Simulation summary

* Zr2HfS4Se2 (#8): r2SCAN+D3(BJ) calculated smallest valence-to-conduction band gap at the same k-point 1.232 eV
* Ti5TaRu6 (#65), biaxially strained by -3% in the (100) plane: r2SCAN unit-cell parameter a 4.479 Å, lattice parameter b 12.70 Å, c 5.980 Å, ρ 10.03 g/cm^3, nearest-neighbor distance averaged over all atoms 2.581 Å, shortest bond length from Ru to its first coordination sphere 2.575 Å
* SnGeO4 (I41/amd): LDA calculated bandgap 1.21 eV
* WMo2TiSe8 (P3m1), +3.6% uniaxial strain along [11-20], other dimensions held: r2SCAN average DOS within approximately ±0.4 eV of the Fermi level 0.152 states/eV per atom